Computed values

PF3 adsorbed on Ir(111) precovered with 2.9 PF3 per nm², 1.03 nm² cell / rev-vdW-DF2 / minimum adsorbate–surface P–Ir distance: 2.15 Å / fluorine–phosphorus bond length in the adsorbate: 1.57 Å